Calculated properties

Task: estimate the PBEsol result for HfMoN2 in P-6m2 (+2% equibiaxial strain in (0001)).
Answer: lattice constant a 3.035 Å, lattice constant c 5.425 Å, density 11.61 g/cm³, mean distance to the nearest neighbour 2.198 Å, shortest distance from Mo to its first shell of neighbours 2.179 Å and longest distance from Mo to its first shell of neighbours 2.179 Å

Q: What does PBE+U give for MnGaNbO5 in C2/c?
A: The lattice constant a is 6.412 Å, the lattice constant b is 9.300 Å, the lattice constant c is 7.488 Å and the β of the conventional cell is 113.2 °.

Q: What does PBE+D3(BJ) give for Mo2Se3Te in P3m1 (-1.2% uniaxial strain along [11-20])?
A: The lattice constant a is 3.327 Å, the lattice constant c is 12.99 Å, the density is 7.473 g/cm³, the mean distance to the nearest neighbour is 2.557 Å, the shortest distance from Mo to its first shell of neighbours is 2.522 Å and the longest distance from Mo to its first shell of neighbours is 2.707 Å.

Task: estimate the PBE result for W3Fe20C6 in Fm-3m.
Answer: lattice constant a 10.50 Å

Q: What does PBEsol give for Cd2AsCl in R3m?
A: The lattice constant a is 4.403 Å, the lattice constant c is 20.42 Å, the density is 4.871 g/cm³, the mean distance to the nearest neighbour is 2.594 Å, the shortest distance from As to its first shell of neighbours is 2.530 Å and the longest distance from As to its first shell of neighbours is 2.552 Å.

Task: estimate the PBE result for InGa3O6 in Cm (+1.6% uniaxial strain along [001]).
Answer: lattice constant a 12.71 Å, lattice constant b 3.176 Å, lattice constant c 6.106 Å, density 5.820 g/cm³, mean distance to the nearest neighbour 1.916 Å and shortest distance from O to its first shell of neighbours 1.851 Å

Q: What does r2SCAN give for Ti2GeSi3 in C222?
A: The lattice constant a is 4.842 Å, the lattice constant b is 8.337 Å, the lattice constant c is 8.590 Å, the density is 4.839 g/cm³, the mean distance to the nearest neighbour is 2.535 Å and the shortest distance from Ti to its first shell of neighbours is 2.545 Å.

Q: What does PBE+U give for Cr2Sn2O7 in I41/amd?
A: The lattice constant a is 7.153 Å and the lattice constant c is 10.12 Å.